Calculated properties

non-crystalline SiO<sub>2</sub> with 4.1 surface OH groups per square nanometer, reaction [C2F3O2]* + Ru(tmm)(CO)3 → [C2F3O2]Ru(tmm)(CO)2* + CO (Ru(tmm)(CO)3 = tricarbonyl(trimethylenemethane)ruthenium) at a full inhibitor layer of CF3COOH (bound by CF3COOH + OH* → C2O2F3* + H2O; 3.4 per nm²), cell footprint 1.45 nm², gas pressure set to 10 Pa / transition-state theory on rev-vdW-DF2//r2SCAN+rVV10 (remark: not checked against measurements; one patch of a glass that a learned potential made; the slab has a lower form; with estimated vibrations) / E<sub>a</sub>,des of the gaseous product at 250 °C (Arrhenius): 0.34 eV / log10 of the first-order rate constant for desorption of the gaseous product in s⁻¹ at 250 °C: 11.9
beta-Si<sub>3</sub>N<sub>4</sub> (0001) with 6.0 OH and 6.0 NH groups per nm², reaction O-H* + Ru(dmpd)2 → O-Ru(dmpd)* + Hdmpd (Ru(dmpd)2 = bis(2,4-dimethylpentadienyl)ruthenium), cell footprint 1.50 nm², gas pressure set to 10 Pa / transition-state theory on HSE06-D3(BJ)//r2SCAN+rVV10 (remark: not checked against measurements; the slab has a lower form) / E<sub>a</sub>,des of the gaseous product at 250 °C (Arrhenius): 0.98 eV / log10 of the first-order rate constant for desorption of the gaseous product in s⁻¹ at 250 °C: 10.9
non-crystalline Al<sub>2</sub>O<sub>3</sub> with 7.2 surface OH groups per square nanometer, reaction [C4H12NSi]* + Mo(MeCp)(CO)2(NO) → [C4H12NSi]Mo(MeCp)(CO)(NO)* + CO (Mo(MeCp)(CO)2(NO) = dicarbonyl(methylcyclopentadienyl)(nitrosyl)molybdenum) at a full inhibitor layer of bis(dimethylamino)dimethylsilane (bound by SiMe2(NMe2)2 + H* → SiC4H12N* + C2H7N; 1.8 per nm²), cell footprint 1.11 nm², gas pressure set to 10 Pa / transition-state theory on ωB97M-V//r2SCAN+rVV10 (remark: not checked against measurements; one patch of a glass that a learned potential made; the slab has a lower form; with estimated vibrations) / E<sub>a</sub>,des of the gaseous product at 250 °C (Arrhenius): 0.10 eV / log10 of the first-order rate constant for desorption of the gaseous product in s⁻¹ at 250 °C: 12.8
amorphous HfO2 with 6.7 OH per nm², reaction O-H* + HfI4 → O-HfI3* + HI at a full inhibitor layer of acetylacetone (enol) (bound by Hacac + OH* → C5H7O2* + H2O; 3.3 per nm²), less one molecule per cell,, 1.19 nm² cell, gas at 10 Pa / transition-state theory on HSE06-D3(BJ)//r2SCAN+rVV10 (remark: not checked against measurements; one patch of a glass that a learned potential made; the separated products may be too high; with estimated vibrations) / E<sub>a</sub>,des of the gaseous product at 250 °C (Arrhenius): 0.48 eV / log10 of the first-order rate constant for desorption of the gaseous product in s⁻¹ at 250 °C: 10.9